HSE06 gives La_Si in the a-HfO$_2$/a-SiO$_2$ stack between TiN(001) contacts with 1.7 excess O per nm² (3.5 Å from the electrode's outer plane at interface 2 (with the amorphous SiO2), in the amorphous SiO2, at a site bonded to 4 O, 8.6×10¹³ per cm²) (remark: one site in one model; the defect moves or rebonds away from this site; includes another atom's leaving its site; only its sign was checked against measurements) a ΔSBH for electrons (positive = increase in effective work function) of 0.71 eV.

HSE06 predicts that Si at the Ru site in a Ru(0001)-electrode stack of amorphous Al$_2$O$_3$ (electrode plane in contact with the oxide, interface 1, first shell of 1 O + 9 Ru, defect coverage 10.5×10¹³ cm⁻²) (remark: one site in one model; run without spin; only its sign was checked against measurements) has a ΔSBH for electrons (positive = increase in effective work function) of -0.12 eV.

r²SCAN predicts that silicon on hafnium's site in a stack of monoclinic HfO$_2$(001) sandwiched between TaC(001) electrodes (3.2 Å from the electrode's outer plane at interface 1, in the monoclinic HfO2, at a site bonded to 1 C + 5 O, 7.5×10¹³ per cm²) (remark: one site in one model; the defect moves or rebonds away from this site; includes another atom's leaving its site; includes a wider rearrangement of the stack; another form of the defect shifts it differently; only its sign was checked against measurements) has a ΔSBH for electrons (positive = increase in effective work function) of 0.67 eV.

LAK gives interstitial O in a stack with an a-HfO$_2$ dielectric and Ru(0001) top and bottom electrodes (3.0 Å from the outermost atomic plane of the electrode at interface 1, 10.5×10¹³ cm⁻²) (remark: one site in one model; includes another atom's leaving its site; only its sign was checked against measurements) a ΔSBH for electrons (positive = increase in effective work function) of -0.04 eV.

LAK gives a Ta vacancy in a stack of amorphous SiO2 between TaN(001) electrodes with 4.0 more O per nm² (in the electrode's outer plane at interface 1, at a site bonded to 5 N + 1 O, 8.0×10¹³ per cm²) (remark: one site in one model; includes another atom's leaving its site; only its sign was checked against measurements) a ΔSBH for electrons (positive = increase in effective work function) of -0.07 eV.

LAK gives H interstitial in a monoclinic HfO$_2$(010) stack sandwiched between TiN(001) electrodes, with 7.5 more O atoms per nm² (located in the electrode at a distance of 3.9 Å from interface #2, areal concentration 9.4×10¹³ cm⁻²) (remark: one site in one model; only metastable here; only its sign was checked against measurements) a ΔSBH for electrons (positive = increase in effective work function) of -0.03 eV.